Relaxed structures from a DFT study of Ni(Me-amd)2 adsorbed on Al/Ni-terminated NiAl(110) precovered with 1.8 CH3CH(CH2)CH3 per nm²

They can include metastable forms and reference structures, such as a clean host or a free molecule. Learned potentials proposed many of the starting structures, and made any amorphous part.

A slab (Al56C20H45N4Ni57), relaxed in rev-vdW-DF2 with the first 56 atoms held:
182
Lattice="14.112 0 0 -4.704 11.6418 0 0 0 27.5" pbc="T T F"
Ni 0 0 6
Ni 7.056 0 6
Al 4.704 0.832 6
Al 11.76 0.832 6
Ni 2.352 1.663 6
Ni 9.408 1.663 6
Al 0 2.495 6
Al 7.056 2.495 6
Ni 4.704 3.326 6
Ni 11.76 3.326 6
Al 2.352 4.158 6
Al 9.408 4.158 6
Ni 0 4.989 6
Ni 7.056 4.989 6
Al -2.352 5.821 6
Al 4.704 5.821 6
Ni 2.352 6.652 6
Ni 9.408 6.652 6
Al 0 7.484 6
Al 7.056 7.484 6
Ni -2.352 8.316 6
Ni 4.704 8.316 6
Al 2.352 9.147 6
Al 9.408 9.147 6
Ni 0 9.979 6
Ni 7.056 9.979 6
Al -2.352 10.81 6
Al 4.704 10.81 6
Ni 3.528 0 8.037
Ni 10.584 0 8.037
Al 1.176 0.832 8.037
Al 8.232 0.832 8.037
Ni 5.88 1.663 8.037
Ni 12.936 1.663 8.037
Al 3.528 2.495 8.037
Al 10.584 2.495 8.037
Ni 1.176 3.326 8.037
Ni 8.232 3.326 8.037
Al -1.176 4.158 8.037
Al 5.88 4.158 8.037
Ni 3.528 4.989 8.037
Ni 10.584 4.989 8.037
Al 1.176 5.821 8.037
Al 8.232 5.821 8.037
Ni -1.176 6.652 8.037
Ni 5.88 6.652 8.037
Al 3.528 7.484 8.037
Al 10.584 7.484 8.037
Ni 1.176 8.316 8.037
Ni 8.232 8.316 8.037
Al -1.176 9.147 8.037
Al 5.88 9.147 8.037
Ni -3.528 9.979 8.037
Ni 3.528 9.979 8.037
Al 1.176 10.81 8.037
Al 8.232 10.81 8.037
Ni 7.084 0.02 10.044
Al 7.048 2.494 10.035
Ni 11.763 3.291 10.042
Al 9.416 4.147 10.034
Ni 0.005 4.967 9.99
Ni 7.08 5.01 10.043
Al -2.338 5.806 10.034
Al 4.718 5.812 10.018
Al 7.045 7.486 10.036
Ni 0.014 9.957 10.036
Al -2.343 10.79 10.027
Al 4.717 10.813 10.02
Al 4.716 0.809 10.055
Al 11.755 0.828 10.061
Ni 2.395 1.664 10.09
Al 0.036 2.489 10.071
Ni 4.676 3.301 10.056
Al 2.348 4.134 10.075
Ni 2.389 6.673 10.092
Al 0.033 7.484 10.062
Ni -2.356 8.276 10.063
Ni 4.663 8.309 10.053
Al 2.35 9.149 10.093
Al 9.417 9.133 10.075
Ni 7.081 9.983 10.078
Ni 9.379 11.598 10.066
Ni 9.399 1.662 10.153
Ni 9.419 6.636 10.154
Ni 12.941 1.646 11.948
Ni 8.201 3.342 11.918
Ni 10.636 4.917 11.912
Ni 3.581 5.037 11.907
Ni -1.149 6.619 11.928
Ni 5.854 6.645 11.943
Ni 8.185 8.281 11.922
Ni 3.575 10.103 11.939
Ni -1.176 11.593 11.948
Ni 5.896 1.666 11.954
Al 1.148 5.77 12.042
Ni -3.454 9.942 11.957
Ni 5.862 11.626 11.951
Al 1.174 0.768 12.054
Ni 1.211 3.279 12.085
Al -1.144 4.143 12.122
Al 5.884 4.148 12.116
Ni 1.193 8.316 12.071
Al -1.146 9.125 12.129
Al 5.839 9.137 12.127
Al 1.18 10.85 12.125
Al 3.58 2.444 12.327
Al 8.223 5.837 12.318
Al 3.548 7.49 12.335
Al 10.608 2.454 12.389
Al 10.621 7.396 12.367
Al 8.198 10.838 12.371
Al 8.246 0.884 12.504
Ni 9.371 4.218 13.934
H 1.369 8.185 13.949
H 1.412 3.093 13.967
C 2.514 2.848 14.079
C 2.42 7.775 14.075
H 8.316 8.958 14.212
H 9.863 9.803 14.166
C 8.766 9.974 14.182
N 8.483 5.905 14.332
N 10.495 7.15 14.347
N 10.325 2.584 14.398
H 3.368 4.801 14.439
H 6.415 5.55 14.445
N 8.386 1.234 14.47
H 12.355 3.118 14.53
H 2.237 6.763 14.482
H -1.882 8.316 14.504
H 2.481 1.859 14.578
H 3.392 9.598 14.711
H 2.007 11.633 14.659
H 11.276 0.012 14.815
H -0.371 1.05 14.823
H 5.137 3.133 14.947
H 5.077 7.8 14.924
C 3.098 3.904 15.036
C 9.562 6.46 15.002
C 9.265 2.015 15.091
C 7.252 5.735 15.135
C -2.511 7.683 15.145
C 11.508 2.954 15.212
C 3.078 8.638 15.169
C 7.3 0.68 15.28
H -1.862 6.881 15.539
H 6.342 10.047 15.522
C 8.419 10.712 15.49
H 0.922 0.11 15.599
C 13.957 0.342 15.642
H 6.609 1.463 15.636
H 1.163 4.742 15.606
C 6.919 10.98 15.617
C 4.373 3.389 15.702
H 7.023 6.659 15.69
C 4.326 7.947 15.718
H 11.361 3.881 15.791
H 7.305 4.887 15.838
H 11.782 2.138 15.895
H 1.198 9.47 15.916
H -2.87 8.305 15.981
H 7.683 0.116 16.146
C 2.063 4.321 16.087
H 4.071 6.951 16.122
H 4.161 2.477 16.287
C 2.08 8.928 16.295
H 8.703 10.036 16.327
H 4.799 4.142 16.386
C 9.601 6.384 16.509
H 4.787 8.534 16.529
H 13.756 0.849 16.601
C 9.17 2.211 16.585
H 6.678 11.432 16.595
H 1.748 3.447 16.683
H 1.726 7.985 16.744
H 2.466 5.079 16.779
H 8.133 2.418 16.881
H 9.799 3.037 16.93
H 8.945 5.596 16.893
H 10.62 6.191 16.867
H 9.278 7.342 16.954
H 9.482 1.297 17.119
H 2.535 9.533 17.098

A slab (Al56C20H45N4Ni57), relaxed in rev-vdW-DF2 with the first 56 atoms held:
182
Lattice="14.112 0 0 -4.704 11.6418 0 0 0 27.5" pbc="T T F"
Ni 0 0 6
Ni 7.056 0 6
Al 4.704 0.832 6
Al 11.76 0.832 6
Ni 2.352 1.663 6
Ni 9.408 1.663 6
Al 0 2.495 6
Al 7.056 2.495 6
Ni 4.704 3.326 6
Ni 11.76 3.326 6
Al 2.352 4.158 6
Al 9.408 4.158 6
Ni 0 4.989 6
Ni 7.056 4.989 6
Al -2.352 5.821 6
Al 4.704 5.821 6
Ni 2.352 6.652 6
Ni 9.408 6.652 6
Al 0 7.484 6
Al 7.056 7.484 6
Ni -2.352 8.316 6
Ni 4.704 8.316 6
Al 2.352 9.147 6
Al 9.408 9.147 6
Ni 0 9.979 6
Ni 7.056 9.979 6
Al -2.352 10.81 6
Al 4.704 10.81 6
Ni 3.528 0 8.037
Ni 10.584 0 8.037
Al 1.176 0.832 8.037
Al 8.232 0.832 8.037
Ni 5.88 1.663 8.037
Ni 12.936 1.663 8.037
Al 3.528 2.495 8.037
Al 10.584 2.495 8.037
Ni 1.176 3.326 8.037
Ni 8.232 3.326 8.037
Al -1.176 4.158 8.037
Al 5.88 4.158 8.037
Ni 3.528 4.989 8.037
Ni 10.584 4.989 8.037
Al 1.176 5.821 8.037
Al 8.232 5.821 8.037
Ni -1.176 6.652 8.037
Ni 5.88 6.652 8.037
Al 3.528 7.484 8.037
Al 10.584 7.484 8.037
Ni 1.176 8.316 8.037
Ni 8.232 8.316 8.037
Al -1.176 9.147 8.037
Al 5.88 9.147 8.037
Ni -3.528 9.979 8.037
Ni 3.528 9.979 8.037
Al 1.176 10.81 8.037
Al 8.232 10.81 8.037
Ni 0.013 0.003 10.037
Al 4.697 0.805 10.014
Al 11.77 0.833 10.027
Ni 4.688 3.294 10.023
Al 2.357 4.152 10.033
Ni 9.41 6.646 10.013
Al 0 7.469 10.01
Al 7.067 7.473 10.05
Ni -2.336 8.325 10.025
Al 9.411 9.132 10.035
Ni 7.079 9.976 10.01
Al -2.372 10.79 10.009
Ni 7.067 0.013 10.093
Ni 9.4 1.634 10.077
Ni 2.358 1.658 10.118
Al 0.016 2.487 10.069
Al 7.071 2.486 10.102
Ni 11.811 3.36 10.072
Al 9.407 4.133 10.074
Ni -0.02 4.967 10.087
Ni 7.083 4.963 10.063
Al -2.341 5.827 10.086
Al 4.713 5.801 10.075
Ni 2.379 6.66 10.08
Ni 4.683 8.285 10.118
Al 2.359 9.141 10.108
Ni -0.006 9.958 10.05
Al 4.717 10.796 10.051
Ni 5.734 1.631 11.93
Ni 12.97 1.623 11.945
Ni 1.224 3.313 11.949
Ni 1.02 8.285 11.939
Ni -3.508 9.968 11.925
Ni -1.269 11.589 11.87
Ni 5.935 11.623 11.947
Ni 3.497 4.913 11.971
Ni 10.575 4.971 11.958
Ni 5.928 6.637 11.963
Ni -1.136 6.763 11.96
Ni 8.278 8.305 11.971
Ni 3.624 10.016 11.989
Al 10.661 2.472 12.069
Ni 8.255 3.343 12.081
Al 5.83 4.149 12.103
Al 1.187 5.808 12.13
Al 10.604 7.48 12.117
Al 5.965 9.14 12.124
Al 8.263 10.787 12.136
Al 8.259 5.831 12.185
Al 1.214 10.765 12.159
Al 8.291 0.828 12.294
Al -1.123 4.137 12.448
Al 3.521 7.431 12.355
Al 1.177 0.823 12.482
Al 3.51 2.427 12.564
Al -1.204 9.243 12.745
Ni 4.729 0.269 13.802
H 7.85 3.152 13.877
C 8.18 2.067 13.996
H 3.496 9.307 14.217
C 3.403 8.198 14.268
H 7.253 1.643 14.429
C -1.418 4.561 14.44
N 1.398 0.819 14.458
N 3.452 1.95 14.515
H 13.551 0.095 14.608
H 10.199 2.564 14.586
H 1.341 3.972 14.617
H 11.601 4.466 14.591
H -1.192 5.638 14.562
H 2.38 8.008 14.647
H -3.316 8.424 14.645
H 10.062 0.078 14.688
H 4.997 3.351 14.733
H 5.427 7.541 14.671
N -1.365 9.19 14.691
H 3.874 5.573 14.806
C 9.304 2.093 15.05
C 2.458 1.249 15.135
C 0.36 0.106 15.209
H -0.692 2.685 15.226
C 4.467 7.625 15.223
H -2.146 7.272 15.325
C -2.412 8.342 15.27
N 0.284 10.72 15.276
C 4.35 2.739 15.378
H -4.061 10.702 15.414
C 9.721 0.705 15.529
C -0.653 3.757 15.499
C -0.395 9.616 15.536
C 0.81 4.189 15.56
H 0.878 5.278 15.734
C 4.076 6.221 15.674
H 6.527 0.386 15.825
H 8.682 4.012 15.895
H 8.88 0.187 16.018
H 5.01 2.116 16.005
H 3.781 3.421 16.028
H 2.242 10.319 16.034
H 5.047 9.537 16.111
C 1.422 11.053 16.128
H 0.119 0.609 16.158
C 8.882 2.981 16.227
H 10.543 0.773 16.26
H 4.875 5.756 16.276
H 3.159 6.254 16.289
H -2.691 8.683 16.282
H 1.348 3.69 16.383
C 4.719 8.536 16.429
C 2.573 0.94 16.607
H 7.959 2.589 16.688
H -0.551 7.83 16.761
H 1.028 8.638 16.813
C -0.058 8.807 16.77
H -2.403 11.533 16.791
H 11.758 3.597 16.866
C -1.302 3.918 16.88
H 3.589 1.098 16.978
H 9.656 3.016 17.01
H 3.8 8.652 17.03
H 5.497 8.115 17.087
H 1.89 1.569 17.199
H -1.279 4.975 17.195
H 1.138 11.125 17.194
H -0.773 3.327 17.648
H -0.34 9.333 17.697

A slab (Al56C20H45N4Ni57), relaxed in rev-vdW-DF2 with the first 56 atoms held:
182
Lattice="14.112 0 0 -4.704 11.6418 0 0 0 32.5" pbc="T T F"
Ni 0 0 6
Ni 7.056 0 6
Al 4.704 0.832 6
Al 11.76 0.832 6
Ni 2.352 1.663 6
Ni 9.408 1.663 6
Al 0 2.495 6
Al 7.056 2.495 6
Ni 4.704 3.326 6
Ni 11.76 3.326 6
Al 2.352 4.158 6
Al 9.408 4.158 6
Ni 0 4.989 6
Ni 7.056 4.989 6
Al -2.352 5.821 6
Al 4.704 5.821 6
Ni 2.352 6.652 6
Ni 9.408 6.652 6
Al 0 7.484 6
Al 7.056 7.484 6
Ni -2.352 8.316 6
Ni 4.704 8.316 6
Al 2.352 9.147 6
Al 9.408 9.147 6
Ni 0 9.979 6
Ni 7.056 9.979 6
Al -2.352 10.81 6
Al 4.704 10.81 6
Ni 3.528 0 8.037
Ni 10.584 0 8.037
Al 1.176 0.832 8.037
Al 8.232 0.832 8.037
Ni 5.88 1.663 8.037
Ni 12.936 1.663 8.037
Al 3.528 2.495 8.037
Al 10.584 2.495 8.037
Ni 1.176 3.326 8.037
Ni 8.232 3.326 8.037
Al -1.176 4.158 8.037
Al 5.88 4.158 8.037
Ni 3.528 4.989 8.037
Ni 10.584 4.989 8.037
Al 1.176 5.821 8.037
Al 8.232 5.821 8.037
Ni -1.176 6.652 8.037
Ni 5.88 6.652 8.037
Al 3.528 7.484 8.037
Al 10.584 7.484 8.037
Ni 1.176 8.316 8.037
Ni 8.232 8.316 8.037
Al -1.176 9.147 8.037
Al 5.88 9.147 8.037
Ni -3.528 9.979 8.037
Ni 3.528 9.979 8.037
Al 1.176 10.81 8.037
Al 8.232 10.81 8.037
Ni 14.104 0.002 10.031
Ni 2.335 1.66 10.016
Ni 9.419 1.673 10.026
Al 7.07 2.507 10.041
Ni 4.706 3.33 10.02
Ni 11.756 3.33 10.037
Al 2.339 4.139 10.046
Ni -0.035 4.995 10.042
Ni 7.068 4.997 10.042
Ni 9.392 6.637 10.01
Al 9.397 9.143 10.042
Ni 7.06 9.987 10.03
Al -2.349 10.803 10.046
Al 4.719 10.831 10.037
Al 4.699 0.821 10.097
Al 11.762 0.84 10.067
Al -0.012 2.495 10.068
Al 9.412 4.157 10.065
Al -2.351 5.828 10.096
Al 4.717 5.815 10.067
Ni 2.375 6.652 10.064
Al -0.001 7.491 10.118
Al 7.059 7.491 10.05
Ni -2.34 8.32 10.083
Ni 4.7 8.315 10.073
Al 2.363 9.15 10.074
Ni 2.323 11.635 10.107
Ni 0.028 9.965 10.252
Ni -3.571 9.989 11.938
Ni 3.611 10.063 11.941
Ni 10.596 0.01 11.99
Ni 12.925 1.654 12.001
Ni 5.927 1.754 11.95
Ni 1.165 3.286 11.99
Ni 8.231 3.344 11.99
Ni 3.531 4.94 11.95
Ni 10.558 4.972 11.999
Ni 5.921 6.665 11.978
Ni 1.305 8.268 12.009
Ni 8.22 8.321 11.977
Ni -1.262 11.618 11.974
Al 8.267 0.874 12.15
Al 1.186 5.729 12.074
Ni -1.191 6.606 12.098
Al 10.51 7.465 12.09
Al 1.151 0.822 12.196
Al 3.526 2.476 12.16
Al 10.581 2.497 12.205
Al -1.194 4.124 12.193
Al 5.88 4.188 12.194
Al 8.236 5.824 12.211
Al 3.61 7.436 12.23
Al 5.917 9.166 12.169
Al 8.225 10.811 12.199
Al -1.25 9.119 12.282
Al 1.184 10.873 12.41
H 1.532 8.211 13.936
H -0.923 6.862 13.953
C -1.24 7.95 14.03
C 2.651 8.074 13.968
H 3.024 9.061 14.294
H 10.716 7.841 14.373
C 0.784 11.046 14.424
H -0.314 11.198 14.434
H 6.247 1.432 14.547
H -0.37 8.385 14.552
H 2.853 6.009 14.651
H 5.125 7.048 14.725
H 3.496 11.489 14.828
H 0.963 10.086 14.94
H -2.705 10.173 14.852
C -2.464 8.006 14.965
C 2.961 7.029 15.074
C 6.156 0.544 15.209
H -2.374 5.9 15.526
C 4.406 7.188 15.55
C -2.606 9.382 15.613
C 7.56 0.158 15.672
H 0.949 6.956 15.93
C -2.412 6.889 16.01
H 4.566 8.198 15.968
H 4.3 1.31 16.065
H 8.064 0.996 16.18
C 1.984 7.153 16.249
H -1.719 9.612 16.228
H 4.644 6.451 16.33
H -3.495 9.421 16.262
C 5.29 0.965 16.403
H 2.808 10.949 16.375
H -1.519 6.994 16.648
H 10.811 6.914 16.661
H 2.017 8.172 16.675
H 5.764 1.781 16.974
H 5.134 0.114 17.089
H 2.231 6.44 17.053
H 4.227 3.926 17.601
H 2.759 2.174 18.271
H 4.899 5.404 18.315
C 4.429 4.443 18.557
H 3.629 8.377 18.771
H 5.169 3.84 19.118
C 2.547 2.256 19.346
N 3.213 4.679 19.297
H 5.141 7.592 19.285
H 1.629 1.699 19.568
C 4.28 8.173 19.641
C 2.436 3.692 19.753
H 3.379 1.77 19.881
H 4.664 9.138 20.012
N 1.599 4.217 20.649
Ni 2.631 5.808 20.707
N 3.6 7.439 20.682
H 1.621 9.742 20.844
H 0.357 2.563 21.08
C 2.666 7.978 21.47
H 3.261 10.047 21.452
C 0.775 3.465 21.558
C 2.361 9.438 21.604
H -0.07 4.084 21.89
H -0.101 7.329 22.007
N 1.999 6.978 22.058
H 1.329 3.144 22.461
H 1.94 9.666 22.591
C 0.728 7.15 22.719
H 0.49 6.242 23.289
H 0.75 7.992 23.431

A slab (Al56C12H27Ni56), relaxed in rev-vdW-DF2 with the first 56 atoms held:
151
Lattice="14.112 0 0 -4.704 11.6418 0 0 0 27.5" pbc="T T F"
Ni 0 0 6
Ni 7.056 0 6
Al 4.704 0.832 6
Al 11.76 0.832 6
Ni 2.352 1.663 6
Ni 9.408 1.663 6
Al 0 2.495 6
Al 7.056 2.495 6
Ni 4.704 3.326 6
Ni 11.76 3.326 6
Al 2.352 4.158 6
Al 9.408 4.158 6
Ni 0 4.989 6
Ni 7.056 4.989 6
Al -2.352 5.821 6
Al 4.704 5.821 6
Ni 2.352 6.652 6
Ni 9.408 6.652 6
Al 0 7.484 6
Al 7.056 7.484 6
Ni -2.352 8.316 6
Ni 4.704 8.316 6
Al 2.352 9.147 6
Al 9.408 9.147 6
Ni 0 9.979 6
Ni 7.056 9.979 6
Al -2.352 10.81 6
Al 4.704 10.81 6
Ni 3.528 0 8.037
Ni 10.584 0 8.037
Al 1.176 0.832 8.037
Al 8.232 0.832 8.037
Ni 5.88 1.663 8.037
Ni 12.936 1.663 8.037
Al 3.528 2.495 8.037
Al 10.584 2.495 8.037
Ni 1.176 3.326 8.037
Ni 8.232 3.326 8.037
Al -1.176 4.158 8.037
Al 5.88 4.158 8.037
Ni 3.528 4.989 8.037
Ni 10.584 4.989 8.037
Al 1.176 5.821 8.037
Al 8.232 5.821 8.037
Ni -1.176 6.652 8.037
Ni 5.88 6.652 8.037
Al 3.528 7.484 8.037
Al 10.584 7.484 8.037
Ni 1.176 8.316 8.037
Ni 8.232 8.316 8.037
Al -1.176 9.147 8.037
Al 5.88 9.147 8.037
Ni -3.528 9.979 8.037
Ni 3.528 9.979 8.037
Al 1.176 10.81 8.037
Al 8.232 10.81 8.037
Al 4.693 0.808 10.037
Al 11.772 0.83 10.035
Ni 2.36 1.655 10.029
Ni 4.7 3.309 10.008
Al 2.346 4.158 10.04
Ni 9.407 6.647 10.02
Al 0.003 7.471 10.034
Ni -2.348 8.32 10.027
Ni -0.007 9.969 10.025
Ni 7.078 9.976 10.021
Al 4.717 10.795 10.05
Ni -4.692 11.625 10.025
Ni 7.069 0.023 10.072
Ni 9.395 1.632 10.078
Al 0.01 2.484 10.076
Al 7.07 2.49 10.097
Ni 11.804 3.351 10.082
Al 9.407 4.131 10.086
Ni -0.029 4.962 10.093
Ni 7.086 4.966 10.054
Al -2.353 5.824 10.079
Al 4.715 5.814 10.078
Ni 2.381 6.668 10.091
Al 7.066 7.481 10.051
Ni 4.68 8.29 10.113
Al 2.353 9.148 10.083
Al 9.418 9.136 10.069
Al -2.352 10.804 10.07
Ni 5.783 1.619 11.934
Ni 5.921 11.624 11.947
Ni 12.953 1.609 11.96
Ni 1.208 3.316 11.971
Ni 3.498 4.953 11.959
Ni 10.587 4.974 11.97
Ni -1.152 6.68 11.961
Ni 5.941 6.654 11.967
Ni 1.121 8.292 11.955
Ni 8.255 8.301 11.987
Ni -3.521 9.963 11.994
Ni 3.568 10.004 11.963
Ni -1.173 11.628 11.989
Al 10.641 2.47 12.089
Ni 8.237 3.325 12.094
Al 5.836 4.168 12.108
Al 1.175 5.812 12.136
Al 5.928 9.151 12.145
Al 1.187 0.81 12.178
Al 3.523 2.481 12.187
Al 8.261 5.822 12.187
Al 10.598 7.47 12.186
Al -1.181 9.146 12.206
Al 1.177 10.778 12.163
Al 8.251 10.79 12.197
Al 8.274 0.8 12.3
Al 3.53 7.456 12.448
Al -1.148 4.142 12.506
H 7.892 3.128 13.902
C 8.034 2.001 14
H 7.038 1.7 14.379
H 1.278 3.35 14.436
C -1.364 4.19 14.545
C 3.547 7.773 14.471
H 3.762 5.032 14.627
H 5.505 6.853 14.623
H 3.731 8.857 14.588
H 10.089 2.055 14.694
H 11.654 4.187 14.705
H 13.243 2.1 14.805
H 4.702 11.315 14.811
H -1.008 5.178 14.893
H 2.529 7.595 14.863
C 9.088 1.814 15.113
C 4.592 6.956 15.249
C -0.692 3.059 15.337
C 0.814 3.273 15.438
C 9.131 0.373 15.618
C 4.077 5.551 15.551
H 8.86 3.838 15.91
H 8.145 0.068 16.008
H 1.311 2.446 15.971
H 1.037 4.212 15.972
H 4.847 4.932 16.039
H 3.2 5.597 16.219
C 8.805 2.794 16.257
H 5.439 8.666 16.314
H 9.866 0.261 16.429
C 5.009 7.677 16.537
H 7.794 2.624 16.663
H 11.73 2.715 16.679
C 12.807 2.929 16.737
H 9.522 2.671 17.082
H 5.761 7.095 17.093
H 4.138 7.829 17.196
H -0.825 2.117 17.306
H -1.177 3.865 17.305
